Simulation summary

Ta2N (#162), interstitial sulfur diffusion, S on the N site with that atom kicked out in the ground state, at the highest saddle point for 3D diffusion, where S has 6 Ta and 1 N neighbors and host N is off-lattice by DFT-r2SCAN => d_min(S-Ta) 2.28 Å, d_min(S-N) 2.30 Å, off-centre distance of sulfur from the closest ideal nitrogen site (vacated) 0.17 Å